First-principles data

r2SCAN run on rhombohedral RbYTeSe [R3m] finished: magnetic moment = 0.00 Bohr magnetons per atom
PBEsol run on trigonal Ca10LaPd10F63 [P3] finished: magnetic moment = 0.00 Bohr magnetons per atom